Calculated properties

ordered WSe1.25Te0.75 [Cm, monoclinic] by rev-vdW-DF2 (remark: doubtful: it includes the strain energy of another functional's geometry) => formation energy -0.3 eV per atom
ordered ZnS0.2Te0.8 [R3m, rhombohedral] by LAK (remark: doubtful: it includes the strain energy of another functional's geometry) => formation energy -0.6 eV per atom
Cu2ZnZrSe4 [I-42m, tetragonal] by PET-MAD-S 1.6 (machine-learned potential) => formation energy -0.8 eV per atom
PtPd3Ge4 [Pm] by DFT-PBE => formation energy -0.4 eV per atom